Computed values

We ran r2SCAN on an In atom (neighbours O at 2.03, 2.10, 2.12, 2.15 and 2.21 Å; nearest metal Ga at 2.91 Å; 3.0 Å from the defect) at an O vacancy (charge +1; the missing O was bonded to 3 In and 1 Ga; nearest metals Ga at 2.2 Å, In at 2.3 Å, In at 2.4 Å, In at 2.8 Å and In at 3.0 Å) in low-density amorphous InGaZnO₄ (5.53 g/cm³) (remark: not checked against measurements; a learned potential made the glass; this method's Ga and In couplings were 30 to 70% too small in two measured radicals; the isotropic part lacks core polarization; this form is never the stable one in HSE06) and found that its isotropic hyperfine parameter a for In-115 is -27.1 MHz, its ¹¹⁵In hyperfine coupling tensor principal component (smallest in magnitude) is -26.6 MHz, its middle eigenvalue of the In-115 hyperfine matrix (ordered by magnitude) is -26.9 MHz and its ¹¹⁵In hyperfine coupling tensor principal component (largest in magnitude) is -27.7 MHz.
When the reaction Ni(iPr-amd)* + H* → Ni* + HiPr-amd* on Al/Ni-terminated NiAl(110) (HiPr-amd: N,N'-diisopropylacetamidine, iPr-amd: N,N'-diisopropylacetamidinate) is calculated with harmonic transition-state theory on RPBE//rev-vdW-DF2 (remark: the saddle is only one stage's, and another may be higher; a much lower path may exist; DFT didn't follow the whole path), the lg(kf/s⁻¹) at 200 °C, site-normalised, unit coverages is -2.5, the lg(kf/s⁻¹) at 300 °C, site-normalised, unit coverages is 0.2, the lg(kf/s⁻¹) at 400 °C, site-normalised, unit coverages is 2.2 and the log10(k_rev/s⁻¹) at 300 °C, per site at unit coverages is 3.1.
When the reaction [C4H7O]* + MoCl5 → Cl* + [C4H7O]MoCl4* at a full inhibitor layer of butanal (bound by butanal → C4H7O* + ½ H2; 5.6 per nm²) on clean TiN(100) (A = 1.78 nm², P = 10 Pa) is calculated with transition-state theory on r2SCAN+rVV10 (remark: not checked against measurements; each molecule is taken to wait as the bound ion; from a constrained structure, not a true saddle; the top may be a constrained point on the way into the layer; with estimated vibrations), the log10 of the reaction probability per impingement at T = 400 °C is -6.6.
We ran rev-vdW-DF2 on cyclic C(CH(CH₃)₂)CH₂CH₂C(CH₃)CHCH adsorbed on Ru(10-15) (remark: this method missed its lab check on binding energies) and found that its harmonic-oscillator adsorption free energy at 10 Pa, 200 °C is -1.84 eV, its harmonic-oscillator adsorption free energy at 10 Pa, 300 °C is -1.53 eV and its harmonic-oscillator adsorption free energy at 10 Pa, 400 °C is -1.22 eV.
When a gain peak (mostly the antisymmetric C-H stretch of CH3 bonded to C) in the infrared difference spectrum (after less before, reacting groups only, field normal to the surface, 20 cm-1 line width) of the step Si-H* + Hf(NEtMe)4 → Si-Hf(NEtMe)3* + HNEtMe on Si(100)-(2×1), with one H on each dimer atom (1.2 nm² cell) is calculated with r2SCAN+rVV10 (remark: not checked against measurements; this method's intensities are noisy on Si and Ge, and weak ones by twofold or more; the product may have lower forms), the IR intensity increase ΔI per cell, as one line of the same peak height is 24 km/mol.
We ran r2SCAN+rVV10//rev-vdW-DF2 on the CH₂C(O)CHC(C)O* + O* → CH₂C(O)CC(C)O* + OH* step on the (321) surface of Mo (remark: the same calculation in rev-vdW-DF2 missed its lab check) and found that its barrier height from the separately adsorbed reactants is 1.75 eV.
We ran ωB97M-V//ωB97X-D3(BJ) on the gas-phase bond fission of TaF₃Cl yielding TaF₂Cl + F (remark: not checked against measurements) and found that its bond dissociation energy at 0 K is 5.71 eV.
When the gas-phase reaction BCl2(OMe) → BHCl2 + HCHO is calculated with ωB97M(2)//PBE0-D3(BJ) (remark: not checked against measurements), the reaction enthalpy ΔHr at T = 298 K is 222.1 kJ/mol.
When one Sn atom on suspended single-layer 1H-WSe₂ containing one W vacancy (at its adsorption site for approach from above, sheet supercell of 80 atoms) is calculated with r2SCAN+rVV10, the absolute HOMO level on the vacuum scale, atom side is -4.86 eV and the E_LUMO vs. vacuum level on the side with the atom is -4.44 eV.
When the gas-phase dissociative electron attachment e⁻ + InCl3(PMe3) → InCl3⁻ + PMe3 is calculated with PBE0-D3(BJ)//ωB97X-D3(BJ) (remark: not checked against measurements), the thermodynamic threshold (T = 0 K) is -0.86 eV.
We ran r2SCAN on the (116)[1-10] symmetric tilt grain boundary in C11b MoSi₂ and found that its shortest Mo–Mo interatomic distance is 2.70 angstrom, its nearest-neighbor Mo-Si distance (shortest) is 2.50 angstrom and its shortest Si–Si interatomic distance is 2.46 angstrom.
We ran DD-RSH-CAM on Sb on In's site in In3AlAs4 in P-43m (an ordered alloy) and found that its zero-phonon line for hole capture in charge state +1 is 0.77 eV, its Franck–Condon relaxation energy on hole trapping by the +1 charge state is 0.20 eV, its mean phonon energy of the q → q + 1 hole-capture transition with q = +1 is 25 meV, its lower bound to the Huang-Rhys S factor for hole capture at a centre in charge state +1 is 7.7, its classical nonradiative hole-trapping barrier (defect charge +1 before capture) is 0.43 eV and its PL peak position for radiative hole capture by the +1 charge state is 0.58 eV.
When the H-vacancy pair (Hᵢ–V_{O}) in baddeleyite-type hafnia (charge -2, spin 1/2, on the O site with 4 Hf at a mean 2.20 Å, about C1 symmetry, nucleus: Hf with 6 O at 2.06 to 2.26 Å, 3.38 Å from the atom with the most spin) is calculated with PBEsol on HSE06 geometries, the N↑ − N↓ in the atom's Voronoi cell is 0.097 electrons.
We ran r2SCAN on an In atom (bonded to 5 O; 2.57 Å from the defect) at interstitial H (charge +1; as a hydroxyl; nearest metals In at 2.6 Å, In at 2.7 Å, Zn at 2.9 Å, In at 3.2 Å and In at 3.3 Å) in non-crystalline In–Ga–Zn oxide with [In]:[Ga]:[Zn] = 4:2:3 (remark: not checked against measurements; a learned potential made the glass; without the cell's charged background, about 0.2 eV higher per unit of positive charge; with the core hole its sign may differ) and found that its initial-state In 1s core-level shift (CLS) from the mean In binding energy in the defect-free film is 0.73 eV and its In 1s binding energy shift in the initial-state approximation, relative to the same atom without the defect is 0.45 eV.
We ran a collision-limit estimate on ωB97M-V//PBE0-D3(BJ) on the gas-phase reaction GaMe2(OPh) → GaMe2 + OPh (remark: not checked against measurements) and found that its log10 of an upper bound on the high-pressure rate constant in s⁻¹ at 200 °C is -18.5, its log10 of an upper bound on the high-pressure rate constant in s⁻¹ at 300 °C is -11.9 and its log10 of an upper bound on the high-pressure rate constant in s⁻¹ at 400 °C is -7.3.
We ran HSE06 on Sn-site Pb in free-standing 1T-SnS₂ single layer (remark: not checked against measurements) and found that its formation energy when neutral (from fcc Pb and α-Sn) is 1.47 eV.
We ran optB88-vdW//rev-vdW-DF2 on CH₃CHCHC/W(110) (remark: the same calculation in rev-vdW-DF2 missed its lab check) and found that its energy of formation from CH₄(g) and H₂(g) is 2.35 eV.
We ran PBEsol on a (501) slab of Ir (iridium) in Fm-3m (non-reconstructed, misoriented from the (100) plane) (remark: not checked against measurements) and found that its specific surface energy is 3.47 J m⁻².
We ran r2SCAN+rVV10 on the etch step (*O)SiF3 + CF2(g) → SiF3-CF2-*O (CF2 inserting into the Si-O back bond; once the site has reacted with 1 HF) on amorphous SiO₂ surface with 4.1 fluorine atoms per square nanometer (at a site with one Si that starts bonded to F at 1.56, F at 1.57, F at 1.57 and O at 1.61 Å, whose 1.61 Å bond breaks, 1.45 nm² cell) (remark: one patch of a glass that a learned potential made; one site of one small amorphous model; the surface is metastable, as it has a lower form; charges from the smooth valence density) and found that its net Bader charge on the O atom involved in the reaction at the transition state is -1.50 e, its net Bader charge on the Si atom involved in the reaction at the transition state is 3.27 e and its net Bader charge on the C atom involved in the reaction at the transition state is 1.24 e.
We ran RPBE on rescaled r2SCAN geometries on Cl at an interstitial site (Clᵢ) in Ru₂Al₃ in I4/mmm (energetically preferred site, Cl with 2 Al and 4 Ru neighbors, HCl as the Cl source, H₂ released) (remark: not checked against measurements) and found that its dissolution energy neglecting zero-point vibrations is 5.34 eV and its energy of dissolution (r2SCAN ZPVE included) is 5.36 eV.
We ran PBE0-D3(BJ)//ωB97X-D3(BJ) on the protonolysis reaction SiCl₄(g) + N₂H₄(g) → SiCl₃NHNH₂(g) + HCl(g) (remark: the same calculation in ωB97M-V missed its lab check on activation energies) and found that its Δ‡H at 298 K (singlet PES, referenced to separated reactants) is 47.7 kJ/mol.
We ran transition-state theory with Eckart tunneling on PW6B95-D3(BJ)//ωB97X-D3(BJ) on the gas-phase formation of Ir(SiH₃)(CO)₃ and HCl from IrCl(CO)₃ and SiH₄ by silylation (remark: not checked against measurements) and found that its log₁₀[k∞(100 °C)/(cm³ molec⁻¹ s⁻¹)] is -23.6, its log₁₀[k∞(200 °C)/(cm³ molec⁻¹ s⁻¹)] is -21.3, its log₁₀[k∞(300 °C)/(cm³ molec⁻¹ s⁻¹)] is -19.9 and its log₁₀[k∞(400 °C)/(cm³ molec⁻¹ s⁻¹)] is -18.8.
When an unsupported Ø 0.46 nm nanowire with [10-10] axial orientation, made of TaN (tantalum mononitride) in P-6m2 (wire stoichiometry Ta₄N₄, 8 atoms in the 1D unit cell) is calculated with PBEsol on rescaled r2SCAN geometries (remark: partly reconstructed from the ideal cut), the smearing-broadened DOS(EF) for an in-gap Fermi level is 0.000 states/(eV atom).
When polar orthorhombic (Pca21) Hf0.5Zr0.5O2 with Sc on 12.5% of the cation sites and Nb on 12.5% of the cation sites (stress-free, one quasi-random Hf12Zr12Sc4Nb4O64 cell, single domain, axis 1 the long one and 3 along the polarization as counted from fluorite) is calculated with LDA (remark: not checked against measurements), the second-order elastic constant C44 is 88 GPa, the second-order elastic constant C55 is 93 GPa and the second-order elastic constant C66 is 133 GPa.